## TiLaAs in P4/nmm, No. 129
r2SCAN results
EFG V$_{zz}$ (La): 1.03 ×10²¹ V/m²
EFG asymmetry (La): 0.00
magnitude of C$_Q$(La): 5.13 MHz
max. NQR freq. (La): 1.10 MHz
EFG V$_{zz}$ (Ti): 1.89 ×10²¹ V/m²
EFG asymmetry (Ti): 0.00